PET-OMat-S (machine-learned potential) gives Zr4NiPd3Sn4 in P-43m a B_0 of 117 GPa.